DFT results

We ran DFT-LDA on Rb2AgZrOF5 in I4mm and found that its theoretical minimum direct band gap is 3.034 eV.
We ran r²SCAN on rhombohedral Bi₄Rh₄Se₃S in R3, #146 (+1.6% axial strain along [112̄0] at fixed cross-section) and found that its theoretical minimum direct band gap is 0.809 eV.
When hexagonal Mg₂Ba₂P₂O in P6₃/mmc, #194 is calculated with N12-SX, the theoretical minimum direct band gap is 2.126 eV.
We ran HSE on CdS in P42/mnm (-3.6% uniaxial strain along [110], other dimensions held) and found that its theoretical minimum direct band gap is 2.022 eV. As measured, unstrained CdS (P63mc) has a band gap of 2.42 eV (bulk).
When Ga4Al3PAs6 in R3m is calculated with DD-r2SCANH, the theoretical minimum direct band gap is 1.880 eV.
When TiRuIrGa in F-43m is calculated with r²SCAN (remark: doubtful: the gap is so narrow that the bands may be crossed or inverted), the theoretical minimum direct band gap is 0.140 eV.
We ran HISS on monoclinic PbSn₂Si in C2, #5 (using the Sn₂GeSi cell parameters) (remark: doubtful) and found that its theoretical minimum direct band gap is 0.621 eV.
When monoclinic In₂S₃ in C2/m, #12 is calculated with HSE06+D3(BJ), the theoretical minimum direct band gap is 1.857 eV. Experiment gives In2S3 (β, I41/amd) a smallest direct gap of 2.03 eV (300 K, optical).
When ScInS2 in P63/mmc is calculated with HSE, the theoretical minimum direct band gap is 2.204 eV.
When 2H-WS₂ (+2% strain applied along the [112̄0] axis) is calculated with GFN1-xTB (tight binding) (remark: doubtful: it relaxed to a cell whose proportions differ from the given one's by over 8%), the theoretical minimum direct band gap is 2.007 eV. In experiments on unstrained WS2 (P63/mmc), the smallest direct gap is 2.0 eV (300 K, A exciton transition energy, exciton binding not added).
When Cu2CdTiS2Te2 in Fmm2 (at 2 GPa) is calculated with HSE, the theoretical minimum direct band gap is 1.125 eV.
We ran HSE on cubic perovskite CaSnO3 in Pm-3m and found that its theoretical minimum direct band gap is 4.604 eV.
When orthorhombic TaCu₃S₂Te₂ in Cmm2, #35 is calculated with r²SCAN, the theoretical minimum direct band gap is 1.845 eV.
When triclinic GaCsGeBrCl₅ in P1, #1 is calculated with DFT-LDA, the theoretical minimum direct band gap is 2.794 eV.
We ran HSE on tetragonal Cd₂KNaAs₂ in P4mm, #99 and found that its theoretical minimum direct band gap is 0.594 eV.
When rhombohedral PbCs₂S₂O₈ in R3̄m, #166 is calculated with mBJ, the theoretical minimum direct band gap is 6.107 eV.